Simulation summary

HSE06 hybrid DFT run on MnAl [P4/mmm], Sc substituting for Mn, 1 in 16 (remark: doubtful: it relaxed to a cell whose proportions differ from the given one's by over 8%) finished: substitution energy = -0.56 eV
mBEEF run on Ru3Co [P63/mmc], (10-10) surface, 9.1 Å film (remark: doubtful: it includes the strain energy of another functional's geometry) finished: surface energy = 2.64 J/m2
SevenNet-0 (machine-learned potential) run on IrRuO4 [I41md, No. 109] finished: lowest optical phonon at the zone centre (negative if imaginary) = 104.1 cm⁻¹
r2SCAN+D3(BJ) run on HgSnSe2 [R3m, No. 160], isolated sheet, 1 layer (remark: doubtful) finished: electron affinity = 4.34 eV
r2SCAN+D3(BJ) run on PtTiHf2S8 [P2/m, No. 10] finished: formation energy = -1.41 eV/atom
r2SCAN meta-GGA run on Ga3NP2 [Imm2, No. 44], (010)-oriented surface, 10.9 Å film finished: ionization energy = 5.46 eV
MS-PBEl run on PtLa6Se3S2 [P-1, No. 2], neutral C_{i}, 36-atom cell, from the pure elements (remark: doubtful: it includes the strain energy of another functional's geometry) finished: formation energy = 1.97 eV
r2SCAN+rVV10 run on Al2Cu2Co [I4mm, No. 107], Mn_{Co}, 1 in 5 (remark: doubtful: it includes the strain energy of another functional's geometry) finished: substitution energy = 0.02 eV
DFT (PBEsol) run on Zn3CoTi4 [P4/mmm, No. 123], (110)-oriented surface, 4.3 Å film finished: density of states within about 0.2 eV of the Fermi level = 0.961 states/eV per atom, spin polarisation near the Fermi level = -3.07 %, largest spin moment on one atom = 0.967 μB
CHGNet 0.3.0 (machine-learned potential) run on InFe2Ti [P4/mmm, No. 123], (110)-oriented surface, 6.4 Å film finished: surface energy = 1.11 J/m2
GW (G0W0@r2SCAN) run on Sn3S4Se2 [R3, No. 146], isolated sheet, 3 layers finished: calculated band gap = 2.18 eV
DFT (PBEsol) run on ZnMg4Sr5 [P4/mmm, No. 123] finished: lattice constant a = 4.061 Å, lattice constant c = 20.48 Å, density = 2.955 g/cm³, mean distance to the nearest neighbour = 3.508 Å, shortest distance between two atoms = 3.398 Å
HSE06 hybrid DFT run on In2Ti [Cmmm, No. 65], (010)-oriented surface, 13.1 Å film (remark: doubtful) finished: work function = 3.96 eV
r2SCAN meta-GGA run on Cs2Ag2HfSe4 [C222], neutral Hf vacancy, 36-atom cell finished: calculated widest gap near the Fermi level = 1.585 eV, calculated gap between filled and empty levels = 0.138 eV
HSE06 hybrid DFT run on InRh4NbMg2 [P4/mmm, No. 123], Ni_{Rh}, 1 in 16 (remark: doubtful: it includes the strain energy of another functional's geometry) finished: substitution energy = 1.43 eV
DFT (PBEsol) run on CoNiCuAl2 [P3m1], Li substituting for Cu, 1 in 6 finished: density of states within about 0.4 eV of the Fermi level = 0.600 states/eV per atom